DFT (r2SCAN) predicts that an In atom (bonded to 6 O; to 5 O without the defect; 2.63 Å from the defect) at interstitial H (charge -1; as a hydroxyl; nearest metals Zn at 2.6 Å, In at 2.6 Å, In at 2.7 Å, Ga at 3.0 Å and In at 3.4 Å) in amorphous InGaZnO4 generated with a cooling rate of 270 K/ps (remark: not checked against measurements; a learned potential made the glass; metals trap two of the electrons, and in HSE06 such forms are almost never as stable as charge +1; without the cell's charged background, about 0.2 eV higher per unit of positive charge; with the core hole its sign may differ) has an initial-state chemical shift of the In 1s binding energy from its mean in the defect-free film of -0.41 eV and an In 1s binding energy shift without final-state effects, relative to the same atom in the absence of the defect of -0.30 eV.